Task: estimate the r2SCAN+rVV10 result for HBr adsorbed on bare Ni(100) (coverage 1.04 per nm², intact) (remark: at best metastable, as a reacted form is lower in r2SCAN+rVV10).
Answer: shortest Br-Ni bond length between adsorbate and surface 2.43 Å and maximum adsorption-induced Br–H bond length change 0.025 Å